Q: What does VASP (PBEsol) give for H in Mo containing 10000 ppm Sc at 150 °C?
A: The migration barrier height is 0.112 eV, the binding energy to the trap is 0.278 eV and the log10 D$_{eff}$ (D$_{eff}$ in m²/s) is -10.45.

Task: estimate the DFT code (LDA) result for dissolved hydrogen in palladium containing 200 parts per million yttrium and held at 25 °C and +0.6 GPa (remark: positive pressure is hydrostatic tension).
Answer: migration barrier height 0.318 eV, binding energy to the trap 0.0407 eV, log10(K$_S$,app [mol/(m³ Pa^½)]) 7.19 and log10(permeability, mol/(s·m·Pa^0.5)) -4.662

Q: What does our DFT code (LDA) give for H in W containing 10 ppm of vacancies at 480 °C?
A: The migration barrier height is 0.152 eV, the binding energy to the trap is 1.24 eV, the log10 D$_{eff}$ (D$_{eff}$ in m²/s) is -11.84 and the log10(K$_S$,app [mol/(m³ Pa^½)]) is -1.15.

Q: What does VASP (PBEsol) give for H in Rh with 1000 ppm Ir at 150 °C?
A: The migration barrier height is 0.554 eV, the binding energy to the trap is -0.00733 eV, the log10 D$_{eff}$ (D$_{eff}$ in m²/s) is -12.91 and the log10(K$_S$,app [mol/(m³ Pa^½)]) is -1.33.

Q: What does PBE give for H in Ir with 100 ppm Ti at 530 °C?
A: The migration barrier height is 0.453 eV and the binding energy to the trap is 0.143 eV.

Q: What does PBE give for H in Al with 100 ppm vacancies at 260 °C?
A: The migration barrier height is 0.152 eV and the binding energy to the trap is 0.340 eV.

Task: estimate the PBE result for H in Ir with 100 ppm Pd at 480 °C and −0.6 GPa (remark: positive pressure is hydrostatic tension).
Answer: migration barrier height 0.457 eV and binding energy to the trap 0.180 eV

Task: estimate the PBE result for H in Cu with 2 ppm Ca at 130 °C.
Answer: migration barrier height 0.355 eV and binding energy to the trap 0.180 eV

Task: estimate the VASP (PBEsol) result for H in Cu containing 100 ppm Ti at 260 °C.
Answer: migration barrier height 0.410 eV, binding energy to the trap 0.100 eV and log10 D$_{eff}$ (D$_{eff}$ in m²/s) -10.16

Task: estimate the DFT code (LDA) result for H in W with 8 ppm Zr at 280 °C.
Answer: migration barrier height 0.152 eV, binding energy to the trap 0.215 eV, log10 D$_{eff}$ (D$_{eff}$ in m²/s) -8.438 and log10(permeability, mol/(s·m·Pa^0.5)) -15.01

Q: What does PBE give for H in Mo containing 1000 ppm Rh at 100 °C?
A: The migration barrier height is 0.119 eV and the binding energy to the trap is 0.254 eV.

Task: estimate the PBE result for dissolved hydrogen in rhodium containing 2 parts per million platinum and held at 135 °C and +1.5 GPa (remark: positive pressure is hydrostatic tension).
Answer: migration barrier height 0.468 eV and binding energy to the trap 0.000453 eV

Q: What does our DFT code (LDA) give for H in Cu containing 500 ppm of vacancies at 280 °C?
A: The migration barrier height is 0.406 eV, the binding energy to the trap is 0.317 eV and the log10 D$_{eff}$ (D$_{eff}$ in m²/s) is -10.55.

Task: estimate the PBE result for H in Cu with 200 ppm Y at 300 °C.
Answer: migration barrier height 0.355 eV and binding energy to the trap 0.215 eV

Q: What does VASP (PBEsol) give for H dissolved in Pd with a vacancy fraction of 10 ppm under +0.8 GPa at T = 250 °C (remark: positive pressure is hydrostatic tension)?
A: The migration barrier height is 0.311 eV, the binding energy to the trap is 0.180 eV and the log10 D$_{eff}$ (D$_{eff}$ in m²/s) is -9.480.

Q: What does VASP (PBEsol) give for H in Cu with 100 ppm Sc at 240 °C?
A: The migration barrier height is 0.410 eV, the binding energy to the trap is 0.0670 eV, the log10(K$_S$,app [mol/(m³ Pa^½)]) is -3.14 and the log10(permeability, mol/(s·m·Pa^0.5)) is -13.45.